Q: What does r²SCAN give for cadmium at the zirconium position in hexagonal zirconium diboride (P6/mmm) (chemical potentials bounded by the elemental phases or spontaneous vacancy formation, competing compounds not considered) (remark: not checked against measurements; may not be converged with the cell's size)?
A: The Cd impurity formation energy in the Zr-rich limit, referenced to bulk Cd is 5.59 eV and the Cd impurity formation energy in the B-rich limit, referenced to bulk Cd is 2.40 eV.

Q: What does r²SCAN give for H_i defect in amorphous In-Sn-Zn oxide, cation ratio In:Sn:Zn = 4:1:1 (sample #5 (150 atoms), Fermi level at the CBM, relative to ½H2) (remark: a learned potential made the glass; the activation energy is too high, to judge by measurements on In-Ga-Zn oxides)?
A: The sum of the lowest formation energy and the long-range migration barrier, charge +1 is -0.45 eV.

Task: estimate the TASK on r2SCAN geometries result for ZnTe (F-43m) with 6.25% of the Zn atoms replaced by Ga (1.1×10²¹ cm⁻³) (non-SOC calculation, ordered array of charge-neutral dopants, undoped r2SCAN+rVV10 cell parameters) (remark: not checked against measurements; one dopant per cell can't show mixed charge states).
Answer: number of free carriers per dopant atom in the host bands 0.00

Task: estimate the r²SCAN result for tungsten at the molybdenum position in cubic intermetallic Mo3Al (Pm-3n) (remark: not checked against measurements).
Answer: defect formation energy of dissolved W, chemical potentials fixed by bulk W and bulk Mo 0.23 eV

Task: estimate the HSE06 on r2SCAN geometries result for an O atom (bonded to 2 Ga and 1 Zn; to 2 Ga and 2 Zn without the defect; 2.55 Å from the defect) at interstitial H (charge +1; as a hydroxyl; nearest metals Ga at 2.5 Å, Zn at 2.6 Å, Zn at 2.7 Å, Ga at 2.8 Å and Zn at 3.0 Å) in amorphous Ga-Zn-O with Ga:Zn = 1:2 (remark: such values missed their lab check; a learned potential made the glass; includes a lasting rearrangement of the glass).
Answer: ¹⁷O quadrupolar coupling constant C_Q 3.65 MHz

Task: estimate the r2SCAN on HSE06 geometries result for a hydrogen–zinc defect pair (H_i–Zn_Al) in 2H-aluminum nitride (charge -1, spin 1/2, about Cs symmetry, nucleus: Al with 4 N at 1.87 to 1.90 Å, 4.0 Å from the atom with the most spin) (remark: this charge is never the stable one).
Answer: ²⁷Al C_Q 1.93 MHz and N↑ − N↓ in the atom's Voronoi cell 0.011 electrons

Q: What does r2SCAN with semicore states give for a Zn atom (bonded to 4 O at 1.92 to 1.98 Å) in amorphous In-Zn-O with In:Zn = 1:2 (defect-free, melt-quenched sample 3) (remark: such values missed their lab check; a learned potential made the glass)?
A: The QCC C_Q for Zn-67 is 17.6 MHz.

Q: What does rev-vdW-DF2 give for the reaction Al(C2H5)2(hfac)* → Al(C2H5)(hfac)* + C2H5* on Al/Cu-terminated η2-CuAl(001) (axes b < c < a) (hfac: hexafluoroacetylacetonate)?
A: The Al-C bond length in the transition state (breaking bond) is 2.15 angstrom, the magnitude of the imaginary frequency at the transition state in the rigid-slab approximation is 18 cm-1, the net atomic Bader charges summed over the adsorbate in the transition state is -1.73 e and the ZPE correction to the forward barrier is -0.01 eV.

Q: What does r2SCAN+rVV10 give for the band of the Hf-O stretch of OH bonded to three Hf (mixed with the symmetric Hf-O stretch of OH bonded to two Hf; the higher in wavenumber of 2 such; one mode per cell) at the reacting site before the step O-H* + O-HfCl3* → (O)2HfCl2* + HCl (earlier: HfCl4 binds at O-H and loses Cl as HCl; one surface proton had also moved) on hydroxylated m-HfO2(001) surface at a bridging OH coverage of 7.6 nm⁻² (simulation cell of 1.1 nm²) (remark: such values missed their lab check in r2SCAN+rVV10; less sure, as it couples to atoms that were held)?
A: The harmonic frequency is 509 cm-1.

Task: estimate the r2SCAN+rVV10 result for PH3 adsorbed on GaN(0001), with H on three in four of the top Ga atoms (coverage 0.95 per nm², intact) (remark: the slab has an unscreened polarization field).
Answer: E_def(surface) 0.29 eV, distortion energy of the adsorbate, E_dist,ads 0.17 eV, interaction energy between the deformed adsorbate and the deformed surface -1.80 eV, nonlocal dispersion contribution to the adsorption energy -0.22 eV, change in vibrational zero-point energy (ZPE) due to adsorption 0.09 eV and maximum harmonic frequency of the adsorbate 2504 cm-1

Q: What does r2SCAN ΔSCF on r2SCAN+rVV10 geometries give for an O atom (in HO2; bonded to H and O; donating an H bond to N) of reacted O2 (turned into HO2 (with H from the slab, on Si)) on β-Si3N4(0001) with 6.0 Si-H and 6.0 NH per nm² (coverage = 0.67/nm2) (remark: its lab check passed, but had no case like this; other products may be lower; less sure, as electrons probably drifted into a level that the hole pulls down)?
A: The O 1s binding energy (referenced to the vacuum level of the adsorbate-free surface, calibrated to one measured line) is 537.39 eV.

Q: What does r2SCAN+rVV10 give for the etch step (*Ge)2(*GeI)GeI + I2(g) → (*Ge)(*GeI)GeI2 + *GeI (I2 breaking the Ge-Ge back bond) on I/Ge(100)-(2×1) with I-Ge-Ge-I dimers (in-plane cell area of 1.28 nm²)?
A: The zero-point vibrational energy (ZPVE) correction to the pre-reaction adsorption energy is 0.01 eV and the ZPE correction to the reaction energy (separated reactants → product) is 0.02 eV.

Task: estimate the r2SCAN+rVV10//rev-vdW-DF2 result for Ir(CH2CHCH2)(CO)3* → Ir(CH2CCH2)(CO)3* + H* on Ir(211) already carrying 7.7 × 10¹⁴ NH/cm² (A = 1.82 nm²) (remark: the same calculation in rev-vdW-DF2 missed its lab check on clean surfaces' barriers; the barrier may be far too high, as the path may not begin at the reactant's lowest pose).
Answer: E_TS − E(gas-phase reactant) -3.26 eV and ΔE_TS relative to the clean surface (gas-phase reference for both) 1.44 eV

Q: What does HSEsol give for a magnesium–hafnium defect pair (Mg_Ga–Hf_Ga) in monoclinic gallium oxide (most stable configuration of each charge state) (remark: not checked against measurements)?
A: The lowest principal elastic dipole moment at charge 0 (positive sign: defect expands the lattice) is 11.4 eV, the middle principal value of the elastic dipole tensor P_ij at q = 0 (positive = expands the crystal) is 12.9 eV and the largest eigenvalue of the defect force-dipole tensor at charge 0 (positive when the defect expands the lattice) is 13.1 eV.

Task: estimate the rev-vdW-DF2 result for the band of the Si-O stretch of OH bonded to Si (mixed with the motion of the slab's own bonds; bend of OH bonded to Si; 6 modes per cell) at the reacting site after the step O-SiMe3* + WF6 → O-WF5* + SiMe3F (earlier: SiMe3(NMe2) binds at O-H and loses NMe2 as HNMe2) on α-cristobalite SiO2(101) surface with 4.9 single silanol groups per nm² (simulation cell of 1.6 nm²) (remark: the product may have lower forms).
Answer: average length of the stretching bonds 1.634 angstrom

Task: estimate the r2SCAN-D4/SMD//B3LYP-D4 with no outer waters and a literature proton hydration energy result for the solution-phase equilibrium [Fe(C6H5O7)(H2O)3]⁻ ⇄ [Fe(C6H5O7)(OH)(H2O)2]²⁻ + H⁺ (solvent: water) (ligand, in any protonation state: citrate) (remark: the same calculation in ωB97M-V/SMD missed its lab check; the method's mean absolute error on like measurements is 4.0 log units).
Answer: pKa value at 25 °C 11.0